Ag2Au3In5 (space group Pm) was studied in LDA (remark: doubtful: the cell and its end members may not have kept one structure), where its mixing energy relative to AgIn and AuIn in the Pm structure equals -17.23 meV atom⁻¹.